DFT results

At the r²SCAN level, copper germanium sulphide (Imm2) shows a mean atomic volume of 18 Å³/atom.

According to HSE, BaPS4 (P-1) has a theoretical minimum direct band gap of 3.36 eV.

At the rev-vdW-DF2 level, TiSeS (P2_1/m) shows a ΔHf of -1.3 eV per atom.

At the HSE level, delafossite CuAlO2 (R-3m) shows a theoretical minimum direct band gap of 3.98 eV.